| formula | theory | log10(ρc [Ω·cm²]) |
|---|---|---|
| In substituting for Si in the film (site 1, 3 Ti and 3 Si neighbors) of the amorphous Ti0.50Si0.50/Si contact (wide sample 5) | a tunnelling model on HSE06 (VASP, unrelaxed) | -8.60 |
| P for Ge in plane 4 (site 4, with 3 Ge and 1 Si as neighbours) at a contact of amorphous Ti0.50(Si,Ge)0.50 on Si0.5Ge0.5, sample 4 | a tunnelling model on r2SCAN (VASP, relaxed) | -9.40 |
| Si/amorphous Ti0.62Si0.38 interface (sample 2) with Sb in place of Si at site 2 of layer 1 (neighboring atoms: 3 Ti and 4 Si) | a tunnelling model on r2SCAN (VASP, relaxed) | -9.21 |
| As for Si in plane 5 (site 1, with 4 Si as neighbours) at a contact of amorphous Ti0.50Si0.50 on Si, sample 23 | a tunnelling model on r2SCAN (VASP, relaxed) | -9.56 |
| Si0.5Ge0.5 contacted by an amorphous Ti0.33(Si,Ge)0.67 film containing gallium on germanium site 6 (adjacent to 3 Ti, 1 Ge and 2 Si, sample 3) | a tunnelling model on r2SCAN (VASP, relaxed) | -8.95 |
| substitutional P on Si site 4 (5 Ti and 3 Si neighbors) in the film of the amorphous Ti0.50Si0.50/Si contact (sample 14) | a tunnelling model on HSE06 + SOC | -9.09 |